Calculated properties

bixbyite In2O3 (Ia-3), N on O's site next to interstitial F, charge -1, spin 1/2, about C1 symmetry, nucleus: In with 1 N at 2.13 Å and 5 O at 2.18 to 2.23 Å, 2.13 Å from the atom with the most spin; PBEsol on HSE06 geometries (remark: a lower, rearranged state exists; the isotropic part lacks core polarization); isotropic ¹¹⁵In hyperfine coupling a: -203 MHz; axial ¹¹⁵In hyperfine coupling b (A∥ = a + 2b): -0.72 MHz
gas-phase electron-impact dissociative ionization e + LaOBr → LaBr⁺ + O + 2e; CCSD(T)//ωB97X-D3(BJ) (remark: not checked against measurements); thermochemical threshold energy at 0 K: 13.52 eV